CdTe (space group F-43m), interstitial Cu at the perfect screw dislocation, Burgers vector 1/2⟨110⟩, line along ⟨110⟩, core structure: shuffle set, in the middle of a six-membered ring, one defect per 18.5 Å of line; r2SCAN; distance between Cu and its closest neighboring atom at the core, charge +1: 2.45 Å; net atomic charge of Cu at the dislocation core from Löwdin population analysis, charge state +1: 0.41 e; core-centre distance of the minimum-energy site, charge +1: 3.6 Å; ΔV/V (Voronoi) of its most favorable site in the clean core (q = +1): -1.3 %
GaAs (space group F-43m), Cu on Ga's site at the Ga core of the Lomer edge dislocation, Burgers vector 1/2⟨110⟩, line along ⟨110⟩, glide plane (001), core structure: 5/7 ring, one defect per 16.0 Å of line; r2SCAN (remark: the crystal between the cell's cores is strongly sheared); distance between Cu and its closest neighboring atom at the core, charge -1: 2.35 Å; net atomic charge of Cu at the dislocation core from Löwdin population analysis, charge state -1: 0.78 e; Hirshfeld moment on the Cu atom at the dislocation core (q = -1): 0.20 μB; core-centre distance of the minimum-energy site, charge -1: 9.0 Å; ΔV/V (Voronoi) of its most favorable site in the clean core (q = -1): 1.5 %